Computed values

According to r²SCAN+rVV10, C₄H₁₀ClNO₃ (P2₁) has a hole effective mass along the b axis of 22 m0.